HSE06 hybrid DFT predicts that ordered Ta2SiTe2.5S1.5 (P1, No. 1) has a calculated electronic band gap of 0.26 eV.

HSE06 hybrid DFT predicts that NaGe2N3 (Cmc21, No. 36) has a calculated electronic band gap of 3.95 eV.

HSE06 hybrid DFT gives Li2CaB4C4 (P2/c) a calculated electronic band gap of 1.22 eV.

HSE06 hybrid DFT predicts that Sr3Cl2F4 (I4/mmm) has a calculated electronic band gap of 7.55 eV.

r²SCANh gives Ba7Ge2S6 (Imm2, No. 44) a calculated electronic band gap of 1.57 eV.

HSE06 hybrid DFT predicts that NiGeTeO6 (P42nm, No. 102) has a calculated electronic band gap of 2.85 eV.

GW (G₀W₀@r²SCAN) predicts that Sr3SbBO3 (P63/mmc, No. 194) (start: r²SCAN) has a calculated electronic band gap of 3.73 eV.

r2SCAN meta-GGA gives Pd2AsP2Se (P21212) a calculated electronic band gap of 0.00 eV.

HSE06 hybrid DFT predicts that PdAsS (P213, No. 198) has a calculated electronic band gap of 0.00 eV.

r²SCAN+rVV10 gives GeOsS (Pmn21, No. 31) a calculated electronic band gap of 0.98 eV.

r2SCAN meta-GGA predicts that ordered Hf0.875Ti0.125O2 (P-1, No. 2) has a calculated electronic band gap of 3.30 eV.

r2SCAN meta-GGA predicts that KTi3N4 (P63/mmc) has a calculated electronic band gap of 0.00 eV.

HSE06 hybrid DFT predicts that Zn2GeO4 (R-3) has a calculated electronic band gap of 4.07 eV. Experiment gives it a band gap of 4.68 eV.

HSE06 hybrid DFT gives Ca2La12PtTe13 (R-3) a calculated electronic band gap of 0.00 eV.

HSE06 hybrid DFT predicts that Ag20Bi3TcF32 (I-4) has a calculated electronic band gap of 2.55 eV.

DD-r²SCANH with spin-orbit coupling gives Al4Mg3Ba4O12 (I4/mmm, No. 139) a calculated electronic band gap of 3.91 eV.